Simulation summary

Task: estimate the r2SCAN with HSE06's shift result for a-AlTiOx (Al:Ti = 55:45) (remark: a learned potential made the glass).
Answer: computed Tauc gap energy ET 4.20 eV and n(633 nm) 2.061

Task: estimate the r2SCAN with HSE06's shift result for amorphous Zn46In31Zr23 oxide (remark: a learned potential made the glass).
Answer: n(633 nm) 2.099

Task: estimate the r²SCAN result for a-TiTaOx (Ti:Ta = 71:29) (remark: a learned potential made the glass).
Answer: static k value 27.3

Q: What does r2SCAN with HSE06's shift give for a-Ge–Si–Se (30 at.% Ge, 16 at.% Si and 54 at.% Se) (remark: a learned potential made the glass)?
A: The n(1550 nm) is 2.890.

Task: estimate the r2SCAN+rVV10 result for a-Si-Mg-B-O-N (cation ratio Si:Mg:B = 74:18:8, N/(N+O) = 0.15) (remark: a learned potential made the glass).
Answer: density 2.512 g/cm3, Young's modulus E 96.2 GPa, average number of nearest neighbors per cation 4.03, mean bond length 1.715 Å and formation energy per atom -2.60 eV/atom

Q: What does r2SCAN+rVV10 give for a-AlGeOx (Al:Ge = 54:46) (remark: a learned potential made the glass)?
A: The density is 3.864 g/cm3, the Young's modulus E is 113 GPa, the average number of nearest neighbors per cation is 4.57, the mean bond length is 1.806 Å and the formation energy per atom is -2.44 eV/atom.

Task: estimate the r2SCAN+rVV10 result for a-NbZrOx (Nb:Zr = 50:50) (remark: a learned potential made the glass).
Answer: density 4.972 g/cm3, Young's modulus E 102 GPa, average number of nearest neighbors per cation 6.20, mean bond length 2.066 Å and formation energy per atom -3.22 eV/atom

Task: estimate the r2SCAN with HSE06's shift result for a-ZnHfSnZrOx (Zn:Hf:Sn:Zr = 39:27:22:12) (remark: a learned potential made the glass).
Answer: n(633 nm) 2.058